formula	space group	functional	principal component of the electric field gradient at the palladium site [×10²¹ V/m²]	Pd-site field-gradient asymmetry parameter	unsigned quadrupole coupling constant (QCC) of Pd [MHz]	highest nuclear quadrupole resonance frequency of palladium [MHz]	principal component of the electric field gradient at the silicon site [×10²¹ V/m²]	Si-site field-gradient asymmetry parameter
TmPd2Si2	I4/mmm, No. 139	r²SCAN	1.18	0.00	18.8	5.65	0.27	0.00